Computed values

## AlNiCu in Imma
PET-OMat-S (machine-learned potential) results
incompressibility: 143 GPa

## monoclinic ordered BiSeI0.5Cl0.5 in Cm
r2SCAN+D3(BJ) results
average electron effective mass: 0.39 m_0

## HfSi3C4 in P-4m2
DFT-PBEsol results
formation energy: -0.10 eV atom⁻¹

## hexagonal SrBaNI in P-6m2
PET-OMat-S (machine-learned potential) results
formation energy: -1.12 eV atom⁻¹

## YFe2GeSi in I4mm, +1.5% biaxial strain in the (001) plane, other dimensions held
mBEEF results
remark: doubtful: it relaxed to a cell whose proportions differ from the given one's by over 8%
density of states within about 0.2 eV of the Fermi energy: 0.305 states/eV per atom
spin polarization around the Fermi energy: 4.39 %
largest atomic spin magnetic moment: 2.650 μB
ΔE vs. the undeformed cell: 5.997 meV per atom
mean biaxial stress (tension positive): 4.039 GPa

## GeSe2 in P63mc, -3% biaxial strain in the (0001) plane
r2SCAN+rVV10 results
volume per atom: 22.0 Å³ per atom

## tetragonal HfTiAu in P4/nmm
hybrid DFT (HSE06) results
elastic modulus C33: 198.8 GPa
elastic modulus C44: 92.88 GPa
polycrystalline Poisson's ratio ν (Hill average): 0.286
v_L (polycrystal): 4.357 km s⁻¹
transverse wave speed c_T in a polycrystalline solid: 2.387 km s⁻¹
θ_D^el: 299.0 K

## tetragonal Rb2Ba2BiSb in P-4m2
DFT-PBEsol results
elastic modulus C33: 32.65 GPa
elastic modulus C44: 6.56 GPa
polycrystalline Poisson's ratio ν (Hill average): 0.314
v_L (polycrystal): 2.566 km s⁻¹
transverse wave speed c_T in a polycrystalline solid: 1.336 km s⁻¹
θ_D^el: 122.1 K

## monoclinic Rb2PdHg2Cl8 in C2/m, sheared by +2.25% between the [010] and [001] axes
DFT-PBEsol results
lowest zone-center optical phonon frequency (negative if imaginary): 19.81 1/cm
ε_∞ (isotropic average): 3.487
n_avg (long-wavelength limit, mean over directions): 1.867

## CaGa3Al in I4mm, on the lattice of BaGa3Al
DFT (r2SCAN) results
mean NN distance: 2.783 Å
average of the 16 shortest interatomic distances from the Ca site: 3.514 Å

## tetragonal ordered PbSe0.25Te0.75 in P4/mmm, (110)-plane biaxial strain: +3%
DFT (r2SCAN) results
volume per atom: 35.5 Å³ per atom

## Co3Pd in Immm
DFT-PBEsol results
net spin moment: 1.38 μ_B/atom

## tetragonal Cr2Zn in I4/mmm, lattice parameters set to Cr2Al values
hybrid DFT (HSE06) results
calculated band gap E_g: 0.00 eV

## L12 Pt3Ni in Pm-3m, sheared by +6.75% between the [110] and [001] axes
PBEsol+DMFT results
largest persistent d-electron local moment in the paramagnet: 0.488 μB
largest instantaneous d-shell magnetic moment: 1.078 μB
quasiparticle mass enhancement: 1.721

## tetragonal Ti4RuPd in P4/mmm
DFT (r2SCAN) results
remark: without LO-TO splitting
top zone-centre optical mode: 334 1/cm

## MgBi2O6 in P42/mnm, -1% biaxial strain in the (001) plane
r2SCAN+SOC results
calculated band gap E_g: 0.18 eV
measured: unstrained MgBi2O6 (P42/mnm): optical gap = 1.8 eV (diffuse reflectance)